Within PBEsol on HSE06 geometries, N(O)-Cu(i) in corundum (alumina) (charge +1, spin 1/2, about C1 symmetry, nucleus: Al with 5 O at 1.87 to 1.98 Å and 1 N at 1.99 Å, 3.6 Å from the atom with the most spin) is found to have a ²⁷Al C_Q of -4.27 MHz and an atomic spin population (Voronoi partitioning) of 0.011 electrons.

Within DD-PBE0 on HSE06 geometries, Os(Al) in aluminum nitride (AlN) (charge 0, spin 1/2, about Cs symmetry, nucleus: Al with 4 N at 1.85 to 1.89 Å, 3.26 Å from the atom with the most spin, mean of 2 alike) is found to have a ²⁷Al C_Q of -2.45 MHz and an atomic spin population (Voronoi partitioning) of 0.019 electrons.

Within r2SCAN on HSE06 geometries, Al on Zr's site next to La on Zr's site in HfZrO4 (Pc) (polar orthorhombic phase, Hf and Zr in alternate (001) planes, charge -1, spin 1/2, about C1 symmetry, nucleus: Al with 4 O at 1.82 to 1.87 Å, part of the defect, 2.82 Å from the atom with the most spin) (remark: this charge is never the stable one) is found to have a ²⁷Al C_Q of -8.68 MHz and an atomic spin population (Voronoi partitioning) of -0.005 electrons.

Al(Ga)-Mn(Ga) in gallium nitride (GaN) (charge +1, spin 3/2, about C1 symmetry, nucleus: Al with 4 N at 1.88 to 1.90 Å, part of the defect, 3.21 Å from the atom with the most spin) was studied in DD-PBE0 on HSE06 geometries (remark: the sign means little, as η is near 1), where its ²⁷Al C_Q equals -1.63 MHz.

Within DD-PBE0 on HSE06 geometries, Al(Y)-H(i) in cubic yttrium oxide (Ia-3) (charge +2, spin 1/2, on the Y site with 6 O at a mean 2.28 Å, about C1 symmetry, nucleus: Al with 4 O at 1.80 to 1.82 Å, part of the defect, 3.09 Å from the atom with the most spin) (remark: the sign means little, as η is near 1) is found to have a ²⁷Al C_Q of 5.92 MHz.

Al(Sn)-Ta(Sn) in rutile tin dioxide (charge +1, spin 1/2, about Cs symmetry, nucleus: Al with 6 O at 1.91 to 2.11 Å, part of the defect, 2.03 Å from the atom with the most spin) was studied in DFT-HSE06, where its ²⁷Al C_Q equals 5.21 MHz, its asymmetry parameter of the electric-field-gradient (EFG) tensor equals 0.65, its atomic spin population (Voronoi partitioning) equals -0.008 electrons, its s-orbital spin population in the atom's PAW sphere equals -0.002 electrons, its PAW-sphere p spin population of the atom equals -0.004 electrons and its d-orbital spin population in the atom's PAW sphere equals -0.002 electrons.

Al on Zr's site next to F on O's site in monoclinic ZrO2 (P21/c) (charge +1, spin 1/2, on the O site with 3 Zr at a mean 2.09 Å, about C1 symmetry, nucleus: Al with 5 O at 1.85 to 1.98 Å, part of the defect, 2.93 Å from the atom with the most spin) was studied in DD-PBE0 on HSE06 geometries (remark: a lower, rearranged state exists), where its ²⁷Al C_Q equals 10.1 MHz and its atomic spin population (Voronoi partitioning) equals -0.004 electrons.

Al on Hf's site next to interstitial Cu in monoclinic HfO2 (P21/c) (charge +1, spin 1/2, about C1 symmetry, nucleus: Al with 5 O at 1.79 to 2.13 Å and 1 Cu at 2.49 Å, part of the defect, 2.49 Å from the atom with the most spin) was studied in DD-PBE0 on HSE06 geometries, where its ²⁷Al C_Q equals 6.54 MHz and its atomic spin population (Voronoi partitioning) equals -0.004 electrons.

Al(Ge)-Al(Ge) in rutile germanium dioxide (charge 0, spin 1, about Cs symmetry, nucleus: Al with 6 O at 1.85 to 2.02 Å, part of the defect, 2.02 Å from the atom with the most spin) was studied in DD-PBE0 on HSE06 geometries, where its ²⁷Al C_Q equals -5.06 MHz and its atomic spin population (Voronoi partitioning) equals -0.007 electrons.